## perite (BiPbO2Cl)
PBE results
formation energy from the elements: -1.3 eV atom⁻¹

## δ3-MoN
BEEF-vdW results
formation energy from the elements: -0.3 eV atom⁻¹
experimental value: MoN (phase not stated): formation enthalpy -70 kJ/mol